Compound; Symmetry; System; Functional; Remark; Result
NbVO5; #85; -; SCAN; -; ρ 4.07 g/cm^3
Cu2S; #214; -; DFT (r2SCAN); -; magnetization M 0.00 Bohr magnetons per atom
TlSr2MoReTcO12; #13; -; hybrid DFT (HSE06); -; theoretical band-gap energy 1.62 eV
Sr5Bi2Te2; P21/c; -; r²SCAN+rVV10; -; formation energy with respect to competing phases 24 meV atom⁻¹
Ca3NF3; Pm-3m; -; r²SCAN+rVV10; -; theoretical minimum direct band gap 2.50 eV
Cs3K(TeO3)2; P-3m1; -; r²SCAN+rVV10; -; V/N 24.0 A^3/atom
SrY2Sc2Si2S; #129; -; DFT (r2SCAN); the magnetic order is undecided; magnetization M 0.18 Bohr magnetons per atom
Mg10Ni3O16; C2/m; (100) surface, no spin; r²SCAN+U; -; surface energy 1.99 J/m^2
SiAs2O5; Cmc21; (100) surface; DFT (r2SCAN); -; surface energy 0.05 J/m^2
LiGdHg16Be2Se20(110); #81; -; DFT (r2SCAN); -; surface energy 0.27 J/m^2
Sr8Sn7AsO24; P1; -; r²SCANh; -; theoretical band-gap energy 1.55 eV
FeTi3TaO10; #12; -; r²SCAN+U; -; "ρ 5.05 g/cm^3; formation energy with respect to competing phases 34 meV atom⁻¹"